Computed values

r²SCAN gives indium beta-alumina (InAl11O17) (under biaxial strain of -1% in the (10-10) plane) an ε(0) of 13.6. r²SCAN gives cesium hexafluorostannate(IV) (Fm-3m) an ε(0) of 5.8.